First-principles data

bare, unpassivated (110) NiAl, surface Al atom (bonded to 6 Ni and Al, and to 2 F of the adsorbate; 0.3 Å above the adsorbate-free surface's top heavy atom) beside reacted SF4 (split into S (on Al and Ni), 2 × F (on Al and Ni) and 2 × F (on Al)), coverage = 1.08/nm2
functional: r2SCAN+rVV10
remark: other products may be lower
length of the shortest aluminum–nickel bond: 2.44 Å
maximum Al–Ni bond length: 2.80 Å
Al–Al bond length: 2.74 Å
d_min(Al_surf–F_ads): 1.73 Å
distance from Al to its farthest bonded F neighbour in the adsorbate: 1.94 Å